r2SCAN+U predicts that the (110) surface of NiSO4 in Cmcm (ending in O over S and 2 O) has a surface energy of 0.92 J/m2.
r2SCAN+rVV10 gives CaSb2F8(0 0 1) surface in C2/m (terminated by Sb over F) a surface energy of 0.20 J/m2.
DFT (r2SCAN) predicts that LaYCu2Si2(10-10) surface in P-3m1 (terminated by CuSi over LaY) has a surface energy of 1.74 J/m2.
DFT (r2SCAN) gives the (01-12) surface of Ba3(AsO4)2 in R-3m (ending in O over Ba) a surface energy of 0.76 J/m2.
DFT (r2SCAN) predicts that Ba2FeNi2N2(1 1 0) surface in Cmce (terminated by a half layer of Fe over N) has a surface energy of 1.13 J/m2.
DFT (r2SCAN) predicts that the (0 0 1) surface plane of BaBiO(BO3) in Pnma (terminated by Ba over 2 O) has a surface energy of 0.42 J/m2.
DFT (r2SCAN) gives K2Pb(OH)6(0001) surface in R-3 (terminated by 3 H over 3 O) a surface energy of 0.22 J/m2.
r2SCAN+rVV10 predicts that K2S3(0 1 0) surface in Cmc21 (terminated by K over K and 2 S) has a surface energy of 0.40 J/m2.
r2SCAN+U predicts that NiGeO3(10-14) surface in R-3 (terminated by O over 2 O) has a surface energy of 1.34 J/m2.
DFT (r2SCAN) predicts that Gd2RuB6(0 4 1) surface in Pbam (terminated by B over 2 B) has a surface energy of 2.19 J/m2.
DFT (r2SCAN) gives KAuS5(1 0 0) surface in Ibam (terminated by 4 S over S) a surface energy of 0.13 J/m2.
DFT (r2SCAN) predicts that NiRhP(1 0 0) surface in P4/nmm (terminated by NiRhP over NiRhP) has a surface energy of 1.88 J/m2.
DFT (r2SCAN) predicts that the (100) surface of Fe5CoGe6 in P2/m (ending in half a plane of FeCo over FeGe3) has a surface energy of 1.49 J/m2.
DFT (r2SCAN) gives V6ZnAl5(1 2 3) surface in Immm (terminated by V6ZnAl5 over V6ZnAl5) a surface energy of 1.77 J/m2.
DFT (r2SCAN) predicts that SrCuF6(11-20) surface in R-3m (terminated by 2 F over SrCuF2) (remark: The work function lies outside the usual range, so it may be wrong) has a surface energy of 0.21 J/m2.
r2SCAN+rVV10 predicts that the (100) surface of C7H9BrCuN in C2/c (ending in Cu over H) has a surface energy of 0.18 J/m2.
DFT (r2SCAN) predicts that Zr2Ag(1 0 1) surface in I4/mmm (terminated by a half layer of Ag over Zr) has a surface energy of 1.82 J/m2.
DFT (r2SCAN) predicts that BaGe5(1 0 0) surface in Imma (terminated by BaGe5 over BaGe5) has a surface energy of 0.47 J/m2.
r2SCAN+rVV10 gives Pb2Ti3O8(1 1 0) surface in C2/m (terminated by O over O and Pb) a surface energy of 0.78 J/m2.
DFT (r2SCAN) gives Sr(1 1 0) surface in Fm-3m (terminated by a half layer of Sr over Sr) a surface energy of 0.39 J/m2.
DFT (r2SCAN) predicts that Ba2MgH6(0001) surface in P-3m1 (terminated by Ba over 3 H) has a surface energy of 0.38 J/m2.
DFT (r2SCAN) predicts that BC8 Si(1 0 0) surface (terminated by Si over Si) has a surface energy of 1.34 J/m2. Experimentally, Si (diamond, Fd-3m) has a surface energy of 1.36 J/m² (single crystal, (100) face).
DFT (r2SCAN) predicts that the (111) surface of Cs3PuO4(OH)2·3H2O in C2/c (ending in H (out of OH) over O (out of OH), H (out of OH), CsH, H, O (out of OH) and H) has a surface energy of 0.28 J/m2.
DFT (r2SCAN) predicts that the (2 1 0) surface plane of lime (CaO) (terminated by a half layer of CaO over CaO) has a surface energy of 1.32 J/m2. Experiment gives CaO (Fm-3m) a mean surface energy of 1.31 J/m² (298 K, surface enthalpy).
DFT (r2SCAN) gives the (100) surface of RbH2PO3 in P21/c (ending in H over P, O, RbO and O) a surface energy of 0.24 J/m2.
DFT (r2SCAN) predicts that the (110) surface of Sc2GeO5 in C2/c (ending in O over 2 O) has a surface energy of 1.41 J/m2.
DFT (r2SCAN) gives the (110) surface of HfTiN in Cmmm (ending in half a plane of N over Hf) a surface energy of 2.72 J/m2.
DFT (r2SCAN) predicts that MnP-type RhSi(0 1 1) surface (terminated by Si over Rh) has a surface energy of 1.58 J/m2.
DFT (r2SCAN) gives the (101) surface of SmSF in P4/nmm (ending in S over F) a surface energy of 1.04 J/m2.
r2SCAN+rVV10 gives rhombohedral Sb2Se3(0001) surface (terminated by Se over Sb) a surface energy of 0.16 J/m2.
DFT (r2SCAN) predicts that CaNi5Si2(1 0 3) surface in Immm (terminated by Si over 2 Ni) has a surface energy of 1.58 J/m2.
DFT (r2SCAN) gives BaNi2Ge2(1 0 1) surface in I4/mmm (terminated by Ge over Ni) a surface energy of 0.93 J/m2.